Simulation summary

Interstitial F in anatase TiO2 (I41/amd) was studied in r2SCAN (remark: this charge state isn't settled), where its distance between F and its nearest neighbor Ti in the +3 charge state equals 2.07 Å.

The point defect F_i in tetragonal BaTiO3 (P4mm) was studied in r2SCAN (remark: the perfect host is probably unstable at 0 K), where its distance between F and its nearest neighbor Ti in the +1 charge state equals 2.12 Å and its distance between F and its nearest neighbor Ti in the -1 charge state equals 1.94 Å.

The point defect F_i in rhombohedral ordered PbZr0.5Ti0.5O3 (R3m) was studied in r2SCAN (remark: the guest may have taken a host atom's site), where its distance between F and its nearest neighbor Ti in the +1 charge state equals 2.09 Å.